{"compound": "Sr₂ZnGa₃Al₄", "space_group": "P4̄m2", "method": "DFT (r2SCAN)", "4d-projected local density of states at the Fermi level per eV per strontium atom": 0.22, "3d-projected local density of states at the Fermi level per eV per zinc atom": 0.009, "4s-projected local density of states at the Fermi level per eV per gallium atom": 0.027, "4p-projected local density of states at the Fermi level per eV per gallium atom": 0.20, "3p-projected local density of states at the Fermi level per eV per aluminum atom": 0.17}
{"compound": "Zr₂TiNi₃PdAs₄", "space_group": "Pm", "method": "DFT (r2SCAN)", "4d-projected local density of states at the Fermi level per eV per zirconium atom": 0.26, "3d-projected local density of states at the Fermi level per eV per titanium atom": 0.56, "3d-projected local density of states at the Fermi level per eV per nickel atom": 0.20, "4d-projected local density of states at the Fermi level per eV per palladium atom": 0.085, "4s-projected local density of states at the Fermi level per eV per arsenic atom": 0.006, "4p-projected local density of states at the Fermi level per eV per arsenic atom": 0.071}
{"compound": "Au5Zn", "space_group": "Cmmm", "method": "DFT (r2SCAN)", "5d-projected local density of states at the Fermi level per eV per gold atom": 0.093, "3d-projected local density of states at the Fermi level per eV per zinc atom": 0.004}
{"compound": "Li3Pt2Ge2", "space_group": "R-3m", "method": "DFT (r2SCAN)", "5d-projected local density of states at the Fermi level per eV per platinum atom": 0.30, "4s-projected local density of states at the Fermi level per eV per germanium atom": 0.066, "4p-projected local density of states at the Fermi level per eV per germanium atom": 0.51}
{"compound": "Fe₃Pd₁₃", "space_group": "Amm2", "method": "DFT (r2SCAN)", "3d-projected local density of states at the Fermi level per eV per iron atom": 0.61, "4d-projected local density of states at the Fermi level per eV per palladium atom": 0.48}
{"compound": "ScRu₄Ge₃", "space_group": "I4/mmm", "method": "DFT (r2SCAN)", "3d-projected local density of states at the Fermi level per eV per scandium atom": 0.14, "4d-projected local density of states at the Fermi level per eV per ruthenium atom": 0.24, "4s-projected local density of states at the Fermi level per eV per germanium atom": 0.044, "4p-projected local density of states at the Fermi level per eV per germanium atom": 0.071}
{"compound": "Nb3Fe8Al", "space_group": "R3m", "method": "DFT (r2SCAN)", "4d-projected local density of states at the Fermi level per eV per niobium atom": 1.23, "3d-projected local density of states at the Fermi level per eV per iron atom": 0.53, "3p-projected local density of states at the Fermi level per eV per aluminum atom": 0.25}
{"compound": "AgSe3", "space_group": "I4/mmm", "method": "DFT (r2SCAN)", "4d-projected local density of states at the Fermi level per eV per silver atom": 0.22, "4p-projected local density of states at the Fermi level per eV per selenium atom": 0.49}
{"compound": "PdPt8B5", "space_group": "C2/m", "method": "DFT (r2SCAN)", "4d-projected local density of states at the Fermi level per eV per palladium atom": 0.19, "5d-projected local density of states at the Fermi level per eV per platinum atom": 0.15, "2p-projected local density of states at the Fermi level per eV per boron atom": 0.13}
{"compound": "Cu6InO8", "space_group": "Fm-3m", "method": "DFT (r2SCAN)", "3d-projected local density of states at the Fermi level per eV per copper atom": 0.16, "5s-projected local density of states at the Fermi level per eV per indium atom": 0.00, "5p-projected local density of states at the Fermi level per eV per indium atom": 0.014, "2p-projected local density of states at the Fermi level per eV per oxygen atom": 0.14}
{"compound": "La3Co4Al2", "space_group": "C2/m", "method": "DFT (r2SCAN)", "5d-projected local density of states at the Fermi level per eV per lanthanum atom": 0.69, "4f-projected local density of states at the Fermi level per eV per lanthanum atom": 0.067, "3d-projected local density of states at the Fermi level per eV per cobalt atom": 0.54, "3p-projected local density of states at the Fermi level per eV per aluminum atom": 0.35}
{"compound": "Fe₆Zn₂B", "space_group": "Fm3̄m", "method": "DFT (r2SCAN)", "3d-projected local density of states at the Fermi level per eV per iron atom": 0.36, "3d-projected local density of states at the Fermi level per eV per zinc atom": 0.004, "2p-projected local density of states at the Fermi level per eV per boron atom": 0.26}
{"compound": "LaMg₂Zn₂Sn₂", "space_group": "R3̄m", "method": "DFT (r2SCAN)", "5d-projected local density of states at the Fermi level per eV per lanthanum atom": 0.66, "4f-projected local density of states at the Fermi level per eV per lanthanum atom": 0.14, "3d-projected local density of states at the Fermi level per eV per zinc atom": 0.005, "5s-projected local density of states at the Fermi level per eV per tin atom": 0.020, "5p-projected local density of states at the Fermi level per eV per tin atom": 0.11}
{"compound": "TiMn2Pd8", "space_group": "C2/m", "method": "DFT (r2SCAN)", "3d-projected local density of states at the Fermi level per eV per titanium atom": 1.10, "3d-projected local density of states at the Fermi level per eV per manganese atom": 0.21, "4d-projected local density of states at the Fermi level per eV per palladium atom": 0.23}
{"compound": "Ca3Rh2Sn7", "space_group": "Cmmm", "method": "DFT (r2SCAN)", "3d-projected local density of states at the Fermi level per eV per calcium atom": 0.30, "4d-projected local density of states at the Fermi level per eV per rhodium atom": 0.53, "5s-projected local density of states at the Fermi level per eV per tin atom": 0.086, "5p-projected local density of states at the Fermi level per eV per tin atom": 0.41}
{"compound": "Ti₂IrPdCu₂In₂", "space_group": "P4̄m2", "method": "DFT (r2SCAN)", "3d-projected local density of states at the Fermi level per eV per titanium atom": 1.33, "5d-projected local density of states at the Fermi level per eV per iridium atom": 0.43, "4d-projected local density of states at the Fermi level per eV per palladium atom": 0.12, "3d-projected local density of states at the Fermi level per eV per copper atom": 0.21, "5s-projected local density of states at the Fermi level per eV per indium atom": 0.021, "5p-projected local density of states at the Fermi level per eV per indium atom": 0.29}
{"compound": "LaNi3B", "space_group": "Imma", "method": "DFT (r2SCAN)", "5d-projected local density of states at the Fermi level per eV per lanthanum atom": 0.56, "4f-projected local density of states at the Fermi level per eV per lanthanum atom": 0.051, "3d-projected local density of states at the Fermi level per eV per nickel atom": 0.39, "2p-projected local density of states at the Fermi level per eV per boron atom": 0.44}
{"compound": "HfZrAu₂Ga₂", "space_group": "P6̄m2", "method": "DFT (r2SCAN)", "5d-projected local density of states at the Fermi level per eV per hafnium atom": 0.64, "4d-projected local density of states at the Fermi level per eV per zirconium atom": 0.73, "5d-projected local density of states at the Fermi level per eV per gold atom": 0.083, "4s-projected local density of states at the Fermi level per eV per gallium atom": 0.007, "4p-projected local density of states at the Fermi level per eV per gallium atom": 0.10}
{"compound": "Hf₂IrIn", "space_group": "P4/mmm", "method": "DFT (r2SCAN)", "5d-projected local density of states at the Fermi level per eV per hafnium atom": 0.82, "5d-projected local density of states at the Fermi level per eV per iridium atom": 0.28, "5s-projected local density of states at the Fermi level per eV per indium atom": 0.025, "5p-projected local density of states at the Fermi level per eV per indium atom": 0.18}
{"compound": "SrAu₃Ga₄", "space_group": "P4/mmm", "method": "DFT (r2SCAN)", "4d-projected local density of states at the Fermi level per eV per strontium atom": 0.36, "5d-projected local density of states at the Fermi level per eV per gold atom": 0.081, "4s-projected local density of states at the Fermi level per eV per gallium atom": 0.067, "4p-projected local density of states at the Fermi level per eV per gallium atom": 0.36}
{"compound": "Cu₅Zn₃", "space_group": "Cmmm", "method": "DFT (r2SCAN)", "3d-projected local density of states at the Fermi level per eV per copper atom": 0.083, "3d-projected local density of states at the Fermi level per eV per zinc atom": 0.007}
{"compound": "Na₃Ce₃InS₈", "space_group": "R3̄m", "method": "r²SCAN+rVV10", "5d-projected local density of states at the Fermi level per eV per cerium atom": 0.012, "4f-projected local density of states at the Fermi level per eV per cerium atom": 4.91, "5s-projected local density of states at the Fermi level per eV per indium atom": 0.001, "5p-projected local density of states at the Fermi level per eV per indium atom": 0.001, "3p-projected local density of states at the Fermi level per eV per sulfur atom": 0.006}
{"compound": "SrPd₆Al₁₂", "space_group": "R3̄m", "method": "DFT (r2SCAN)", "4d-projected local density of states at the Fermi level per eV per strontium atom": 0.13, "4d-projected local density of states at the Fermi level per eV per palladium atom": 0.083, "3p-projected local density of states at the Fermi level per eV per aluminum atom": 0.18}
{"compound": "CrFe₂Ni", "space_group": "I4/mmm", "method": "DFT (r2SCAN)", "3d-projected local density of states at the Fermi level per eV per chromium atom": 0.52, "3d-projected local density of states at the Fermi level per eV per iron atom": 0.49, "3d-projected local density of states at the Fermi level per eV per nickel atom": 0.30}
{"compound": "YCu₄Al₈Si", "space_group": "I4/mmm", "method": "DFT (r2SCAN)", "4d-projected local density of states at the Fermi level per eV per yttrium atom": 0.47, "3d-projected local density of states at the Fermi level per eV per copper atom": 0.040, "3p-projected local density of states at the Fermi level per eV per aluminum atom": 0.21, "3p-projected local density of states at the Fermi level per eV per silicon atom": 0.20}
{"compound": "La₂NiPtP₂", "space_group": "P6̄m2", "method": "DFT (r2SCAN)", "5d-projected local density of states at the Fermi level per eV per lanthanum atom": 0.53, "4f-projected local density of states at the Fermi level per eV per lanthanum atom": 0.045, "3d-projected local density of states at the Fermi level per eV per nickel atom": 0.18, "5d-projected local density of states at the Fermi level per eV per platinum atom": 0.14, "3p-projected local density of states at the Fermi level per eV per phosphorus atom": 0.13}
{"compound": "MgNi₆In₈", "space_group": "R3̄", "method": "DFT (r2SCAN)", "3d-projected local density of states at the Fermi level per eV per nickel atom": 0.38, "5s-projected local density of states at the Fermi level per eV per indium atom": 0.040, "5p-projected local density of states at the Fermi level per eV per indium atom": 0.24}
{"compound": "MgZnSn", "space_group": "P6₃mc", "method": "DFT (r2SCAN)", "3d-projected local density of states at the Fermi level per eV per zinc atom": 0.009, "5s-projected local density of states at the Fermi level per eV per tin atom": 0.040, "5p-projected local density of states at the Fermi level per eV per tin atom": 0.26}
{"compound": "IrPdZn5", "space_group": "P4/mmm", "method": "DFT (r2SCAN)", "5d-projected local density of states at the Fermi level per eV per iridium atom": 0.50, "4d-projected local density of states at the Fermi level per eV per palladium atom": 0.13, "3d-projected local density of states at the Fermi level per eV per zinc atom": 0.010}
{"compound": "Cu2PtF6", "space_group": "C2/c", "method": "r²SCAN+U+rVV10", "3d-projected local density of states at the Fermi level per eV per copper atom": 0.85, "5d-projected local density of states at the Fermi level per eV per platinum atom": 0.34, "2p-projected local density of states at the Fermi level per eV per fluorine atom": 0.047}
{"compound": "UIrSi", "space_group": "Pnma", "method": "DFT (r2SCAN)", "6d-projected local density of states at the Fermi level per eV per uranium atom": 0.20, "5f-projected local density of states at the Fermi level per eV per uranium atom": 0.77, "5d-projected local density of states at the Fermi level per eV per iridium atom": 0.16, "3p-projected local density of states at the Fermi level per eV per silicon atom": 0.14}
{"compound": "CrPd₁₄Ge", "space_group": "P4/mmm", "method": "DFT (r2SCAN)", "3d-projected local density of states at the Fermi level per eV per chromium atom": 1.81, "4d-projected local density of states at the Fermi level per eV per palladium atom": 1.19, "4s-projected local density of states at the Fermi level per eV per germanium atom": 0.12, "4p-projected local density of states at the Fermi level per eV per germanium atom": 0.29}